Simulation summary

* Fr2NbSeI3Cl2 [Cm, No. 8]: r2SCAN meta-GGA (remark: doubtful) mean electronic dielectric constant ε∞ 4.007, n∞ (orientational average) 2.002